{"formula": "H-covered Si(001)-2×1", "case": "band of the wag of SiH2 bonded to two Si (2 modes per cell) at the reacting site before the step H* + H* → H2(g) (with one atom from each of two neighbouring top atoms that aren't dimerised (SiH-H and SiH-H); each site atom also has an outer H), 2.4 nm² cell", "xc": "rev-vdW-DF2", "remark": "not checked against measurements", "integrated IR absorption intensity per cell, polarised along the surface normal [km/mol]": 0.0}